Computed values

1. LaAuIn4 (Cmcm): r2SCAN meta-GGA width of the hyperbolic region 0.00 eV, mean imaginary part of the interband dielectric function from 800 to 2500 nm 55
2. BaAg2Ga2 (I4/mmm): r2SCAN meta-GGA width of the hyperbolic region 0.00 eV, mean imaginary part of the interband dielectric function from 800 to 2500 nm 29
3. Sr$_{3}$InTi$_{2}$O$_{9}$ (P$\bar{3}$m1): r2SCAN meta-GGA width of the hyperbolic region 0.00 eV, mean imaginary part of the interband dielectric function from 800 to 2500 nm 1.2
4. SrAg$_{3}$Sn (Cm): r2SCAN meta-GGA width of the hyperbolic region 0.00 eV, mean imaginary part of the interband dielectric function from 800 to 2500 nm 25
5. Mg3Rh2In2 (R-3m): r2SCAN meta-GGA width of the hyperbolic region 0.00 eV, mean imaginary part of the interband dielectric function from 800 to 2500 nm 23
6. La$_{4}$Ir$_{2}$Pd (C2/m): r2SCAN meta-GGA width of the hyperbolic region 0.00 eV, mean imaginary part of the interband dielectric function from 800 to 2500 nm 26
7. RhPd$_{3}$As$_{2}$ (Ibam): r2SCAN meta-GGA width of the hyperbolic region 0.00 eV, mean imaginary part of the interband dielectric function from 800 to 2500 nm 24
8. CaAu$_{2}$Zn$_{3}$ (C2/m): r2SCAN meta-GGA width of the hyperbolic region 0.00 eV, mean imaginary part of the interband dielectric function from 800 to 2500 nm 60
9. TiTaCo (Fmmm): r2SCAN meta-GGA width of the hyperbolic region 0.00 eV, mean imaginary part of the interband dielectric function from 800 to 2500 nm 57
10. CaMg$_{15}$In$_{4}$ (P4/mmm): r2SCAN meta-GGA width of the hyperbolic region 0.00 eV, mean imaginary part of the interband dielectric function from 800 to 2500 nm 67
11. Y$_{6}$In$_{5}$Sn (Immm): r2SCAN meta-GGA width of the hyperbolic region 0.00 eV, mean imaginary part of the interband dielectric function from 800 to 2500 nm 34
12. La$_{6}$Mg$_{5}$In (Cmmm): r2SCAN meta-GGA width of the hyperbolic region 0.00 eV, mean imaginary part of the interband dielectric function from 800 to 2500 nm 31
13. LaAg$_{2}$In$_{2}$ (I4/mmm): r2SCAN meta-GGA width of the hyperbolic region 0.00 eV, mean imaginary part of the interband dielectric function from 800 to 2500 nm 27
14. Tb$_{5}$Au$_{2}$Bi (I4/mcm): r2SCAN meta-GGA width of the hyperbolic region 0.00 eV, mean imaginary part of the interband dielectric function from 800 to 2500 nm 35
15. Mg$_{2}$Zr$_{2}$Zn (I4/mmm): r2SCAN meta-GGA width of the hyperbolic region 0.00 eV, mean imaginary part of the interband dielectric function from 800 to 2500 nm 40
16. Y2Pd (Pnma): r2SCAN meta-GGA width of the hyperbolic region 0.00 eV, mean imaginary part of the interband dielectric function from 800 to 2500 nm 27
17. LaAu$_{2}$Sn (P6$_{3}$/mmc): r2SCAN meta-GGA width of the hyperbolic region 0.00 eV, mean imaginary part of the interband dielectric function from 800 to 2500 nm 34
18. Sc$_{4}$PdPt$_{2}$Zn (R$\bar{3}$m): r2SCAN meta-GGA width of the hyperbolic region 0.00 eV, mean imaginary part of the interband dielectric function from 800 to 2500 nm 26
19. MgAg$_{8}$Sn$_{2}$ (C2/m): r2SCAN meta-GGA width of the hyperbolic region 0.00 eV, mean imaginary part of the interband dielectric function from 800 to 2500 nm 52
20. Sc$_{6}$Se$_{2}$S$_{3}$ (C2/m): r2SCAN meta-GGA width of the hyperbolic region 0.00 eV, mean imaginary part of the interband dielectric function from 800 to 2500 nm 34
21. CaPt$_{4}$Ga$_{6}$ (P$\bar{6}$m2): r2SCAN meta-GGA width of the hyperbolic region 0.00 eV, mean imaginary part of the interband dielectric function from 800 to 2500 nm 55
22. LaMg$_{2}$In$_{2}$ (P4/nmm): r2SCAN meta-GGA width of the hyperbolic region 0.00 eV, mean imaginary part of the interband dielectric function from 800 to 2500 nm 34
23. Ca2Ag5Al5 (Pmmm): r2SCAN meta-GGA width of the hyperbolic region 0.00 eV, mean imaginary part of the interband dielectric function from 800 to 2500 nm 31
24. CaIn$_{3}$Bi$_{4}$ (C2/m): r2SCAN+rVV10 width of the hyperbolic region 0.00 eV, mean imaginary part of the interband dielectric function from 800 to 2500 nm 61